| Crystal | Space group | System | Theory | Result |
|---|---|---|---|---|
| Bi5V3O15 | P1, no. 1 | - | r²SCAN+U | mass density 7.40 g/cc; signed distance to the hull of all other phases (positive above) 17 meV atom⁻¹ |
| Cu3GeS4 | P-43m | - | r²SCAN+rVV10 | mass density 4.05 g/cc; signed distance to the hull of all other phases (positive above) 258 meV atom⁻¹; atomisation energy per atom 3.77 eV per atom; N(E_F) 0.69 per eV per atom |
| Dy2FeB6 | Pmma, no. 51 | - | DFT (r2SCAN) | cell volume per atom 10.3 Å^3/atom |
| Sr16CoCuSi30 | Pmm2, no. 25 | - | r²SCAN+rVV10 | theoretical bandgap 0.00 eV |
| Mg3V2O8 | R-3m | - | an optimally tuned hybrid (PBE-based) | theoretical smallest vertical gap minus fundamental gap at the optimally tuned hybrid level 0.03 eV; tuned short-range exact-exchange mixing parameter 22.4 %; quadratic spread of the Wannier function used to tune the functional 1.02 Å² |
| ScZr4B4C3 | P3m1, no. 156 | - | DFT (r2SCAN) | bulk resistivity at room temperature 49.9 micro-ohm cm |
| Cs4Mg3Cl10 | Cmce, no. 64 | - | DFT (r2SCAN) | theoretical bandgap 5.84 eV |
| Rb2WO3(TeO3) | P213, no. 198 | (100) facet | DFT (r2SCAN) | surface energy σ 0.39 J/m² |